Simulation summary

Calculations on the gas-phase DEA reaction VO(OH) + e⁻ → V(OH)⁻ + O with PBE0-D3(BJ)//ωB97X-D3(BJ) (remark: not checked against measurements) yield a 0 K thermochemical threshold energy of 5.57 eV. With PBEsol on HSE06 geometries, we obtain for the oxygen self-interstitial in rutile SnO2 (P4_2/mnm) (defect charge +1, electron spin 1/2, point symmetry ~C1) a total spin-up minus spin-down population of the O atoms of 1.00 electrons and a total spin-up minus spin-down population of the Sn atoms of 0.00 electrons. Calculations on a vacuum-separated ZrO2 (001) slab containing 6 cation planes and constructed from the non-centrosymmetric orthorhombic structure (space group Pca2_1) (silicon substituted for zirconium in the surface cation layer on the positive polar side, 1 per 53 Å² (1×2) cell, each cell with 2 OH⁻ added on the positive side and 2 H⁺ on the negative, polar axis along c) with one-shot HSE06 on r2SCAN+rVV10 orbitals and geometries (remark: the same calculation in r2SCAN+rVV10 missed its lab check) yield a segregation energy relative to the film center (negative = favorable) of -1.051 eV per Si. With harmonic transition-state theory on rev-vdW-DF2, we obtain for the surface reaction CH3(a) → CH2(a) + H(a) on the Si termination of TiSi(210) (unit cell axes b < c < a) (remark: this method missed its lab check on barriers) a decadic logarithm of the forward rate coefficient in s⁻¹ at 200 °C of 5.4, a decadic logarithm of the forward rate coefficient in s⁻¹ at 300 °C of 6.8, a decadic logarithm of the forward rate coefficient in s⁻¹ at 400 °C of 7.7 and a log10 of the reverse reaction rate per site in s⁻¹ at unit coverages and 300 °C of 5.6.